[r2SCAN+D3(BJ)] Ca2BiSbSe4F2 (No. 74): mean distance from Sb to its 5 nearest neighbours = 2.809 Å